At the transition-state theory on rev-vdW-DF2//r2SCAN+rVV10 level, the etch step CF4(g) → CF3 (on 1 O and 1 Ti) + F (on 1 Ti) (CF4 breaking its C-F bond) on (110) face of rutile TiO2 without adsorbates (cell area 1.15 nm²) (remark: not checked against measurements; sensitive to the slab's thickness) shows a log10 of the rate of crossing the barrier in s⁻¹ (from the gas at 1 Torr, per free site, 25 °C) of -31.8, a log10 of the rate of crossing the barrier in s⁻¹ (from the gas at 1 Torr, per free site, 250 °C) of -17.1, a log10 of the rate of crossing the barrier in s⁻¹ (from the gas at 1 Torr, per free site, 600 °C) of -9.0, a log10 of the rate constant of crossing the barrier in s⁻¹ (from the adsorbed state, 25 °C) of -25.3, a log10 of the rate constant of crossing the barrier in s⁻¹ (from the adsorbed state, 250 °C) of -9.1 and a log10 of the rate constant of crossing the barrier in s⁻¹ (from the adsorbed state, 600 °C) of -0.4.

At the transition-state theory on HSE06-D3(BJ)//r2SCAN+rVV10 with a ωB97M-V cluster correction level, the etch step (*O)Si(OH)3 + H2O(g) → *OH + Si(OH)4(g) (H2O breaking the last Si-O back bond, with a neighbouring group of the surface as the proton's relay; once the site has reacted with 2 H2O) on amorphous SiO2 surface bearing 4.1 OH per square nanometer (initial coordination shell of the reacting Si: 4 O at 1.61, 1.61, 1.63 and 1.65 Å, scissile bond 1.63 Å, supercell area 1.45 nm²) (remark: r2SCAN+rVV10 missed its lab check on barriers; one patch of a glass that a learned potential made; one site of one small amorphous model; the products lie above the transition state; the surface is metastable, as it has a lower form) shows a log10 of the rate of crossing the barrier in s⁻¹ (from the gas at 1 Torr, per free site, 250 °C) of -7.8, a log10 of the rate of crossing the barrier in s⁻¹ (from the gas at 1 Torr, per free site, 600 °C) of -4.5, a log10 of the rate constant of crossing the barrier in s⁻¹ (from the adsorbed state, 25 °C) of -14.0, a log10 of the rate constant of crossing the barrier in s⁻¹ (from the adsorbed state, 250 °C) of -3.5 and a log10 of the rate constant of crossing the barrier in s⁻¹ (from the adsorbed state, 600 °C) of 2.1.

According to transition-state theory on rev-vdW-DF2//r2SCAN+rVV10, the etch step (*Si)GeHF2 + H2O(g) → *SiH + GeHF2(OH)(g) (H2O breaking the last Ge-Si back bond) on Si(111) terminated with one H per outermost Si atom (cell area 1.15 nm²) (remark: r2SCAN+rVV10 missed its lab check on barriers) has a log10 of the rate of crossing the barrier in s⁻¹ (from the gas at 1 Torr, per free site, 25 °C) of -23.8, a log10 of the rate of crossing the barrier in s⁻¹ (from the gas at 1 Torr, per free site, 250 °C) of -12.6, a log10 of the rate of crossing the barrier in s⁻¹ (from the gas at 1 Torr, per free site, 600 °C) of -6.4, a log10 of the rate constant of crossing the barrier in s⁻¹ (from the adsorbed state, 25 °C) of -16.5 and a log10 of the rate constant of crossing the barrier in s⁻¹ (from the adsorbed state, 250 °C) of -4.1.

At the transition-state theory on ωB97M-V//r2SCAN+rVV10 level, the reaction SnH4(g) → SnH3* + H* (dissociative adsorption; SnH3 goes to the Ge atom and H to the Si atom) at the two atoms of one dimer (bare Si and bare Ge) on H-terminated Si(001)-(2×1) except at the reaction site (surface supercell of 2.36 nm²) (remark: r2SCAN+rVV10 missed its lab check on barriers) shows a log10 of the rate of crossing the barrier in s⁻¹ (from the gas at 1 Torr, per free site, 1000 °C) of 4.4, a log10 of the rate constant of crossing the barrier in s⁻¹ (from the adsorbed state, 400 °C) of 11.3, a log10 of the rate constant of crossing the barrier in s⁻¹ (from the adsorbed state, 600 °C) of 11.5, a log10 of the rate constant of crossing the barrier in s⁻¹ (from the adsorbed state, 800 °C) of 11.7 and a log10 of the rate constant of crossing the barrier in s⁻¹ (from the adsorbed state, 1000 °C) of 11.8.

At the transition-state theory on rev-vdW-DF2//r2SCAN+rVV10 level, the reaction GeH4(g) → GeH3* + H* (dissociative adsorption; GeH3 goes to the Ge rest atom and H to the Ge adatom) at an adatom and the nearest rest atom (bare Ge and bare Ge) on clean germanium (111) surface with a 2×2 array of adatoms (surface supercell of 1.66 nm²) (remark: r2SCAN+rVV10 missed its lab check on barriers) shows a log10 of the rate of crossing the barrier in s⁻¹ (from the gas at 1 Torr, per free site, 300 °C) of -3.4, a log10 of the rate of crossing the barrier in s⁻¹ (from the gas at 1 Torr, per free site, 400 °C) of -2.5, a log10 of the rate of crossing the barrier in s⁻¹ (from the gas at 1 Torr, per free site, 500 °C) of -1.8, a log10 of the rate constant of crossing the barrier in s⁻¹ (from the adsorbed state, 300 °C) of 3.3, a log10 of the rate constant of crossing the barrier in s⁻¹ (from the adsorbed state, 400 °C) of 4.4 and a log10 of the rate constant of crossing the barrier in s⁻¹ (from the adsorbed state, 500 °C) of 5.2.

At the transition-state theory on ωB97M-V//r2SCAN+rVV10 level, the reaction N-BCl2* + N2H4 → N-BCl(NHNH2)* + HCl (co-reactant's ligand exchange; following N-H* + BCl3 → N-BCl2* + HCl; the grafted B is bonded to one NH of the surface) on beta-Si3N4 (0001) surface, 6.0 NH2/nm² + 6.0 NH/nm² (surface supercell of 1.50 nm²) (remark: r2SCAN+rVV10 missed its lab check on barriers; the products lie above the transition state) shows a log10 of the rate of crossing the barrier in s⁻¹ (from the gas at 1 Torr, per free site, 200 °C) of 5.0, a log10 of the rate of crossing the barrier in s⁻¹ (from the gas at 1 Torr, per free site, 300 °C) of 4.2, a log10 of the rate of crossing the barrier in s⁻¹ (from the gas at 1 Torr, per free site, 400 °C) of 3.6, a log10 of the rate constant of crossing the barrier in s⁻¹ (from the adsorbed state, 100 °C) of 5.1, a log10 of the rate constant of crossing the barrier in s⁻¹ (from the adsorbed state, 200 °C) of 6.8 and a log10 of the rate constant of crossing the barrier in s⁻¹ (from the adsorbed state, 300 °C) of 7.9.